an independent-particle absorption spectrum (r2SCAN, shifted to HSE06's gap) run on chalcopyrite copper aluminum disulfide finished: limiting solar efficiency of a film 50 nm thick = 0.5 %, computed height of the onset of absorption above the band gap = 0.18 eV